DFT results

We ran r2SCAN meta-GGA on monoclinic Li4(O2)3 (Cc, No. 9) (remark: has imaginary modes; may be too low, without LO-TO splitting) and found that its highest phonon frequency is 1188 cm-1.
We ran r2SCAN+rVV10 on MgGa2I8 (C2/m) and found that its highest phonon frequency is 258 cm-1, its highest longitudinal phonon frequency at gamma is 253 cm-1, its mean phonon frequency is 104 cm-1, its Debye temperature of the mean phonon frequency is 199 K, its widest phonon gap is 29 cm-1 and its zero point energy is 19.3 meV/atom.
We ran r2SCAN meta-GGA on Mg2GeS4 (Pnma) and found that its highest phonon frequency is 452 cm-1, its highest longitudinal phonon frequency at gamma is 452 cm-1, its mean phonon frequency is 236 cm-1, its Debye temperature of the mean phonon frequency is 453 K, its widest phonon gap is 25 cm-1 and its zero point energy is 43.9 meV/atom.
We ran r2SCAN+rVV10 on FeIn2TeSe3 (P1) and found that its highest phonon frequency is 240 cm-1, its highest longitudinal phonon frequency at gamma is 240 cm-1, its mean phonon frequency is 133 cm-1, its Debye temperature of the mean phonon frequency is 256 K, its widest phonon gap is 21 cm-1 and its zero point energy is 24.8 meV/atom.
We ran r2SCAN+U on tetragonal FeVSbO6 (P42nm, No. 102) and found that its highest phonon frequency is 786 cm-1, its mean phonon frequency is 398 cm-1, its Debye temperature of the mean phonon frequency is 763 K, its widest phonon gap is 0 cm-1, its zero point energy is 74.0 meV/atom and its isochoric specific heat at 298 K is 0.504 J/(g K).
We ran r2SCAN+rVV10 on trigonal Nb3SBr7 (P3m1, No. 156) and found that its highest phonon frequency is 439 cm-1, its highest longitudinal phonon frequency at gamma is 438 cm-1, its mean phonon frequency is 171 cm-1, its Debye temperature of the mean phonon frequency is 328 K, its widest phonon gap is 81 cm-1 and its zero point energy is 31.8 meV/atom.
We ran r2SCAN meta-GGA on HfAuAl (F-43m) and found that its highest phonon frequency is 299 cm-1, its highest longitudinal phonon frequency at gamma is 263 cm-1, its mean phonon frequency is 172 cm-1, its Debye temperature of the mean phonon frequency is 330 K, its widest phonon gap is 84 cm-1 and its zero point energy is 32.0 meV/atom.
When CaLa2ZrO6 (R3) is calculated with r2SCAN meta-GGA, the highest phonon frequency is 658 cm-1, the highest longitudinal phonon frequency at gamma is 654 cm-1, the mean phonon frequency is 295 cm-1, the Debye temperature of the mean phonon frequency is 566 K, the widest phonon gap is 38 cm-1 and the zero point energy is 54.8 meV/atom.
We ran r2SCAN meta-GGA on Ruddlesden–Popper Sr4Ti3O10 and found that its highest phonon frequency is 831 cm-1, its highest longitudinal phonon frequency at gamma is 751 cm-1, its mean phonon frequency is 311 cm-1, its Debye temperature of the mean phonon frequency is 596 K, its widest phonon gap is 42 cm-1 and its zero point energy is 57.8 meV/atom.
We ran r2SCAN meta-GGA on Ca3Fe2N4 (Imm2) and found that its highest phonon frequency is 869 cm-1, its highest longitudinal phonon frequency at gamma is 850 cm-1, its mean phonon frequency is 332 cm-1, its Debye temperature of the mean phonon frequency is 637 K, its widest phonon gap is 90 cm-1 and its zero point energy is 61.7 meV/atom.
When rhombohedral Ti2Fe3Sb2 (R3m, No. 160) is calculated with r2SCAN meta-GGA (remark: may be too low, without LO-TO splitting), the highest phonon frequency is 290 cm-1.
We ran r2SCAN meta-GGA on orthorhombic diantimony trioxide (Pccn, No. 56) and found that its highest phonon frequency is 715 cm-1, its mean phonon frequency is 309 cm-1, its Debye temperature of the mean phonon frequency is 593 K, its widest phonon gap is 0 cm-1, its zero point energy is 57.5 meV/atom and its isochoric specific heat at 298 K is 0.342 J/(g K).
When tetragonal Ca2As (I4/mmm, No. 139) is calculated with r2SCAN+rVV10 (remark: may be too low, without LO-TO splitting), the highest phonon frequency is 280 cm-1.
When trigonal Sn3SeS2 (P-3m1, No. 164) is calculated with r2SCAN+rVV10 (remark: may be too low, without LO-TO splitting), the highest phonon frequency is 234 cm-1.
When trigonal SrAg2S2 (P-3m1, No. 164) is calculated with r2SCAN meta-GGA, the highest phonon frequency is 275 cm-1, the mean phonon frequency is 134 cm-1, the Debye temperature of the mean phonon frequency is 257 K, the widest phonon gap is 23 cm-1, the zero point energy is 24.9 meV/atom and the isochoric specific heat at 298 K is 0.325 J/(g K).
When monoclinic cupric bromide (C2/m, No. 12) is calculated with r2SCAN+rVV10 (remark: may be too low, without LO-TO splitting), the highest phonon frequency is 248 cm-1.